{"formula": "fcc Au (111)/monoclinic Cu2SnS3 (010) Schottky contact", "xc": "r2SCAN+rVV10 with HSE06 band edges", "remark": "this method failed a lab check: a barrier's change between two metals on one substrate", "Schottky barrier height for electrons [eV]": 0.00473, "Schottky barrier height for holes [eV]": 0.598}